First-principles data

amorphous SiO<sub>2</sub> surface with an OH density of 4.1 nm⁻², reaction [C4H9O3P]H* + HfI4 → [C4H9O3P]HfI3* + HI at a full inhibitor layer of butylphosphonic acid (bound by BuPO3H2 + OH* → PC4H10O3* + H2O; 3.4 per nm²), A = 1.45 nm² per cell by HSE06-D3(BJ)//r2SCAN+rVV10 (remark: not checked against measurements; one patch of a glass that a learned potential made; the slab has a lower form) => transition-state energy relative to the separated reactants -1.72 eV, E<sub>TS</sub> − E<sub>IS</sub>, with the adsorbed state as initial state (IS) 0.31 eV
(0001) face of beta-Si<sub>3</sub>N<sub>4</sub> carrying 6.0 silicon-hydrogen bonds and 6.0 NH groups per square nanometre, reaction N-H* + RuO4 → N-RuO3(OH)*, A = 1.50 nm² per cell by r2SCAN+rVV10 (remark: this method missed its lab check on barriers) => transition-state energy relative to the separated reactants 1.15 eV